m-HfO2, W(Hf)–C(O) pair, charge -2, spin 1, on the O site with 4 Hf at a mean 2.20 Å, about C1 symmetry, nucleus: C with 1 W at 2.04 Å and 3 Hf at 2.10 to 2.17 Å, part of the defect, 2.04 Å from the atom with the most spin; HSE; principal ¹³C hyperfine value (smallest in size) -9.31 MHz; principal ¹³C hyperfine value (middle in size) -10.3 MHz; principal ¹³C hyperfine value (largest in size) -14.9 MHz; core-polarization part of the isotropic ¹³C hyperfine coupling -1.85 MHz
V_Si near the interface of Hf0.5Zr0.5O2-capped SiO2 on Si(001), 1.7 Å inside the Si from Si/SiO2 interface 1 (top (001) face of Si), site with 4 bonds to Si; r²SCAN (remark: one site in one model; shallow levels aren't counted; includes a wider rearrangement of the stack); stable charge across the gap of Si 0.00 e
perovskite SrZrO3 with 1 La for Sr and 1 Na for Sr in 8 formula units, lowest arrangement found, stress-free, space group Pm, pseudocubic axes a ≤ b ≤ c, single domain at 0 K and fixed strain; GGA-PBEsol (remark: the same calculation in r2SCAN+rVV10 missed its lab check; the cell is polar, so this may be a frozen ferroelectric's response); mean static permittivity 36.9; static permittivity along a 36.8; static permittivity along b 37.2; static permittivity along c 36.8
isolated V atom on a single WS2 layer; r2SCAN+rVV10 (remark: this method missed its lab check on barriers); hopping diffusion barrier in the easiest direction 0.587 eV
pair of neutral Lu and Pb atoms in vacuum, lowest electronic state found, relative to the separated-atom limit; scalar-relativistic LDA (remark: not checked against measurements); interaction energy (1 Å apart) 325.8 eV; interaction energy (1.1 Å apart) 208.2 eV
Pca2₁ HfO2 with Ba on 6.25% and Ta on 12.5% of the cation sites, fully relaxed (zero stress), one Hf26Ta4Ba2O64 SQS realization, single ferroelectric domain, Voigt axes 1 ∥ long lattice vector and 3 ∥ P counted from fluorite; LDA (remark: not checked against measurements); piezoelectric constant d33 -2.0 pm/V; piezoelectric constant d31 -2.4 pm/V; piezoelectric constant d32 -3.2 pm/V; piezoelectric constant d15 -2.5 pm/V; piezoelectric constant d24 6.7 pm/V; piezoelectric constant d33,f of a clamped film (along c) -4.02 pm/V
the reaction SiH2I2* → SiHI2* + H* on Si-terminated tetragonal MoSi2(112) precovered with 9.7 CO per nm², 1.24 nm² cell; rev-vdW-DF2 (remark: this method missed its lab check on clean surfaces' barriers; the layer has a lower arrangement that the search missed; the surface itself rearranges; counts from the reactant's rearranged layer; the top may be too high, as its layer is in a higher form than the reactant's; may include a further rebuilding of the surface); energy of the transition state relative to the gas-phase reactant 3.09 eV
added W atom in a-SiCN:H (H content 39 at.%), mean of per-cell minimum-energy sites; r2SCAN+rVV10 on r2SCAN geometries (remark: not checked against measurements; the glass is a bond-switching model); transition level above valence band (+2/+1) 0.55 eV; transition level above valence band (+1/0) 0.92 eV